clean (100) surface of TiN, tricarbonyl(trimethylenemethane)ruthenium adsorbed on a full inhibitor layer of 2,2,6,6-tetramethyl-3,5-heptanedione (enol) (bound by Hthd → C11H19O2* + ½ H2; 1.7 per nm²), at a gas pressure of 10 Pa, in a 1.78 nm² simulation cell | transition-state theory on r2SCAN+rVV10 (remark: not checked against measurements; with estimated vibrations) | log10 of the equilibrium fractional coverage by the intact molecule, ignoring reactions (250 °C): -9.6
bare Cu(111) slab, SiH3(NSi2H6) adsorbed on a full inhibitor layer of aniline (bound by aniline → C6H6N* + ½ H2; 5.4 per nm²), at a gas pressure of 10 Pa, in a 1.48 nm² simulation cell | transition-state theory on rev-vdW-DF2//r2SCAN+rVV10 (remark: not checked against measurements; with estimated vibrations) | log10 of the equilibrium fractional coverage by the intact molecule, ignoring reactions (250 °C): -9.6
amorphous SiO2 with 4.1 OH/nm², MoO2Cl2 adsorbed on a full inhibitor layer of (dimethylamino)dimethyl(3,3,3-trifluoropropyl)silane (bound by SiMe2(C2H4CF3)(NMe2) + H* → SiC5H10F3* + C2H7N; 2.1 per nm²), at a gas pressure of 10 Pa, in a 1.45 nm² simulation cell | transition-state theory on HSE06-D3(BJ)//r2SCAN+rVV10 (remark: not checked against measurements; one patch of a glass that a learned potential made; the slab has a lower form; with estimated vibrations) | log10 of the equilibrium fractional coverage by the intact molecule, ignoring reactions (400 °C): -9.3
bare W(110) slab, MoCl5 adsorbed on a full inhibitor layer of imidazole (bound by imidazole → C3H3N2* + ½ H2; 6.1 per nm²), less one molecule per cell,, at a gas pressure of 10 Pa, in a 1.48 nm² simulation cell | transition-state theory on r2SCAN+rVV10 (remark: not checked against measurements; each molecule is taken to wait as the bound ion; the adsorbed precursor is ionized, so this holds only at about one per cell; the inhibitors move aside, over an unknown barrier; with estimated vibrations) | log10 of the equilibrium fractional coverage by the intact molecule, ignoring reactions (400 °C): 0.0
a-HfO2:OH (6.7 per nm²) with O-Ru(dmpd)* from the O-H* + Ru(dmpd)2 → O-Ru(dmpd)* + Hdmpd step, H2 adsorbed, at a gas pressure of 10 Pa, in a 1.19 nm² simulation cell | transition-state theory on rev-vdW-DF2//r2SCAN+rVV10 (remark: not checked against measurements; one patch of a glass that a learned potential made; the precursor's own reaction is doubtful) | log10 of the equilibrium fractional coverage by the intact molecule, ignoring reactions (250 °C): -8.0
bare Ru(0001) slab, bis(cyclopentadienyl)dimethylhafnium adsorbed on a full inhibitor layer of 3-hexyne (bound by hexyne → C6H9* + ½ H2; 3.2 per nm²), less one molecule per cell,, at a gas pressure of 10 Pa, in a 1.57 nm² simulation cell | transition-state theory on rev-vdW-DF2//r2SCAN+rVV10 (remark: not checked against measurements; with estimated vibrations) | log10 of the equilibrium fractional coverage by the intact molecule, ignoring reactions (250 °C): -9.9